First-principles data

[r2SCAN molecular dynamics] bare (111) face of Pt, one impact of a neutral 4 eV Xe atom, 45° off-normal incidence, aimed along a line 1.63 Å from one top-layer Pt atom and 1.95 Å from another, substrate temperature 0 K, depths relative to the highest substrate atom, negative above it (remark: one trajectory, not a mean): projectile kinetic energy E_k at time 1.3 fs = 4.05 eV, projectile kinetic energy E_k at time 27.2 fs = 4.09 eV, projectile kinetic energy E_k at time 53.7 fs = 4.13 eV, projectile kinetic energy E_k at time 80.1 fs = 4.06 eV, projectile kinetic energy E_k at time 107 fs = 3.72 eV, projectile kinetic energy E_k at time 135.9 fs = 2.89 eV
[r2SCAN+rVV10] H-terminated Si(001)-(2×1) with a subsurface Ge neighbour (one atom, just below the reaction site), reaction SiH4(g) + H* → SiH3* + H2(g) (exchange with a surface group; the molecule's Si atom gives one of its own H atoms to the leaving group, and takes the surface's) at a surface Si atom, surface supercell of 2.36 nm²: Si-Si bond length of the newly formed bond in the product = 2.33 Å, d_Si-H (new bond, final state) = 1.49 Å
[PBE0-D3(BJ)//ωB97X-D3(BJ)] gaseous Zr(NEt2)4, name: tetrakis(diethylamido)zirconium (remark: not checked against measurements): first vertical ionization energy = 6.70 eV, adiabatic ionisation potential (AIP) = 6.46 eV
[HSE06 hybrid DFT] interstitial O near the interface of orthorhombic HfO2(100) on amorphous SiO2, 6.2 Å into the amorphous SiO2 from interface 2, bonded to 2 Si at charge 0, bonded to 2 Si at charge -2 (remark: one site in one model; a metastable level; the defect moves or rebonds away from this site; its depth differs with its charge; this method missed its lab check): (-1/-2) charge transition level above the VBM of amorphous SiO2 = 3.06 eV, energy from the -1/-2 transition level up to the amorphous SiO2 CBM = 4.41 eV
[DFT-LDA] Pca21-phase HfO2 doped with 6.25% Y and 6.25% Sc (cation-site basis) and containing 3.12% compensating O vacancies (O-site basis), σ = 0, one Hf28Y2Sc2O62 SQS supercell, coherent polarization reversal with polar/spacer layer exchange (remark: the same calculation in r2SCAN+rVV10 missed its lab check; real films switch at far lower fields): ideal coercive field from the steepest point of the switching energy profile, forward = 8.4 MV/cm, homogeneous-switching coercive field from the path's steepest slope, backward = 7.1 MV/cm
[r2SCAN-D4//ωB97X-D3(BJ)] formation of MoO(CH3O)(OH)F2 from MoO2F2 and CH3OH via gas-phase addition (remark: not checked against measurements): ΔH_rxn at 298 K = -63.1 kJ mol⁻¹
[r2SCAN on r2SCAN+rVV10 geometries] a-SiO2 (4.1 OH/nm²), surface O atom (bonded to Si, and to B of the adsorbate; 2.3 Å below the adsorbate-free surface's top heavy atom) beside reacted BF3 (split into BF2 (on O) and F (on Si)), surface concentration Γ = 0.69 nm⁻² (remark: one small patch, and a learned potential made the glass; the surface is metastable, as it has a lower form; other products may be lower): Bader effective charge of oxygen in the ground state = -1.61 e, Bader charge on core-ionised O, counting the hole's positive charge = -0.89 e
[scalar-relativistic r2SCAN] isolated neutral Rb–In atom pair, energetically lowest electronic state obtained: energy of the HOMO with the atoms 2.2 Å apart = -2.76 eV, energy of the HOMO with the atoms 2.4 Å apart = -2.66 eV, energy of the HOMO with the atoms 2.6 Å apart = -2.57 eV, energy of the HOMO with the atoms 2.8 Å apart = -2.48 eV, energy of the HOMO with the atoms 3 Å apart = -2.74 eV